LAK on r2SCAN geometries gives a Zn atom (neighbours O at 1.91, 1.99, 2.19, 2.22 and 2.39 Å; H at 2.02 Å; nearest metal Ga at 2.83 Å; 2.02 Å from the defect) at interstitial H (charge 0; as H on metal; nearest metals Zn at 1.7 Å, Zn at 2.0 Å, Zn at 3.0 Å, Zn at 3.2 Å and In at 3.3 Å) in amorphous 1:1:4 indium-gallium-zinc oxide (remark: a learned potential made the glass; the structure isn't a minimum in HSE06; this form is never the stable one in HSE06) a net s spin on the atom (in its PAW sphere) of -0.007 electrons, a net p spin on the atom (in its PAW sphere) of 0.000 electrons and a net d spin on the atom (in its PAW sphere) of 0.033 electrons.
r2SCAN+rVV10 predicts that a free-standing fluorite (Fm-3m) CeO2(110) slab with 3 cation layers (bare) (remark: this method missed its lab check) has a change from the bulk in the spacing between cation layers 1 and 2 (counted from the surface, mean of both faces) of -6.4 %.
one-shot HSE06 on r2SCAN+rVV10 orbitals and geometries predicts that a substrate-free ZrO2 film 5 cation layers thick, cut parallel to the (-111) plane of the monoclinic P21/c crystal (with 3 H2O taken up on each face per 44 Å² cell) (remark: the same calculation in r2SCAN+rVV10 missed its lab check) has a surface energy (mean of both faces, relative to the crystal and free H2O at 0 K) of -0.06 J/m2 and an energy change from the bare film (per H2O taken up, negative if favorable) of -1.022 eV.
HSE06 predicts that a Si dangling bond (backed by two Si and one O) with added F near the interface of La-doped HfO2/SiO2 on Si(001) (0.5 Å into the Si from interface 1, the upper (001) face of Si against SiO2) (remark: one site in one model; the site was built around H, so may be tight; a lower structure may be missing; not checked against measurements) has a binding energy (positive if bound) relative to a free F atom (charge 0 before and after) of 6.17 eV, a binding energy (positive if bound) relative to a free F atom (Fermi level at the VBM of Si) of 5.95 eV, a binding energy (positive if bound) relative to a free F atom (Fermi level at mid-gap of Si) of 6.17 eV and a binding energy (positive if bound) relative to a free F atom (Fermi level at the CBM of Si) of 6.16 eV.
r2SCAN+rVV10 gives yttrium-doped Al0.83Sc0.17N, rocksalt phase, doping level 12.5% of cation sites (stress-free, one quasi-random Al34Sc8Y6N48 cell) an effective coordination number of N of 5.4 and a mean bond length of N of 2.093 Å.
ωB97M-V//r2SCAN+rVV10 predicts that the reaction O-H* + Ru(EtCp)(dmpd) → O-Ru(EtCp)* + Hdmpd (first ligand exchange; dmpd = 2,4-dimethylpentadienyl) on α-cristobalite SiO2(101) with 4.9 Q3 silanols (single Si-OH) per nm² (1.63 nm² cell) (remark: r2SCAN+rVV10 missed its lab check on barriers) has an activation barrier (from the adsorbed state) of 1.13 eV, a transition-state energy (relative to the separated reactants) of 0.08 eV, a reverse barrier (from the adsorbed products) of 0.62 eV and an overall barrier (largest rise from any state to a later one, desorption included) of 2.44 eV.
LAK with a full core hole on r2SCAN geometries gives an O atom (neighbours Zn at 1.97 Å (which has 5 O), In at 2.10 Å (5 O), In at 2.21 Å (5 O), In at 2.48 Å (5 O)) in amorphous 2:1:1 indium-gallium-zinc oxide (defect-free, quenched sample 4, 1 eV broadening, energy scale calibrated to ZnO's measured peak) (remark: not checked against measurements; a learned potential made the glass) a peak cross-section of the O K-edge absorption (1st of 4 peaks) of 0.89 Mb, a peak cross-section of the O K-edge absorption (2nd of 4 peaks) of 0.83 Mb, a peak cross-section of the O K-edge absorption (3rd of 4 peaks) of 0.48 Mb and a peak cross-section of the O K-edge absorption (4th of 4 peaks) of 0.56 Mb.
CCSD(T)//PBE0-D3(BJ) predicts that the gas-phase reaction SiH2(NMe2)2 + H2O → SiH2(NMe2)(OH) + HNMe2 (remark: not checked against measurements; the barrier from the reactants' complex may be much higher) has an activation enthalpy at 298 K (one step, from separated reactants) of 65.5 kJ/mol.
PBEsol gives wurtzite-type AlN with magnesium substituted on 8.33% and silicon on 8.33% of the cation sites ((0001) film at +2% biaxial strain, one quasi-random Al40Mg4Si4N48 cell, single domain) (remark: not checked against measurements) a piezoelectric constant e33 of 2.01 C/m², a piezoelectric constant e31 of -0.52 C/m², a piezoelectric constant e15 of -0.21 C/m² and a piezoelectric constant e31,f of a clamped film of -1.27 C/m².
r2SCAN+rVV10 gives atomic F adsorbed on Si(100)-(2×1), with one NH2 and one H on each dimer, and every NH2 on the same side of the row (coverage 0.85 per nm²) (remark: a bond of the surface opens) a deformation energy of the surface of 2.80 eV, an interaction energy of the deformed adsorbate and surface of -6.78 eV, a nonlocal dispersion term of the adsorption energy of -0.08 eV, a zero-point energy change on adsorption of 0.06 eV and a highest harmonic wavenumber of the adsorbate of 810 cm-1.
CCSD(T)//ωB97X-D3(BJ) gives the gas-phase dissociation StBu → (CH3)2CS + CH3 (parent molecule: tert-butanethiyl radical) (remark: not checked against measurements) a bond dissociation energy at 0 K of 1.35 eV.
PBEsol predicts that the tetragonal polymorph of HfO2 (P42/nmc) with 3.12% of its cation sites taken by La and 3.12% by Ta (stress-free, one quasi-random Hf30LaTaO64 cell) (remark: not checked against measurements; the tetragonal cell is distorted, and is tetragonal only on average) has a mean optical permittivity of 5.18.